r2SCAN meta-GGA predicts that the Rh9Y4Ge5 (10-14) surface (R-3m) (half a plane of Y termination above Ge) has an E_vac − E_F of 4.4 eV.

r2SCAN meta-GGA gives the (011) surface of CuSi2P3 (Imm2) (ending in Cu over P) an E_vac − E_F of 5.2 eV.